formula  method  remark  activation energy for migration of the Ge–vacancy pair on Rh sites along [001] [eV]  activation energy for migration of the Ge–vacancy pair on Rh sites along [1-30] [eV]
germanium diffusion along the Σ5 (310)[001] symmetric tilt grain boundary in fcc rhodium  RPBE  the same calculation in r2SCAN missed its lab check  0.90  0.94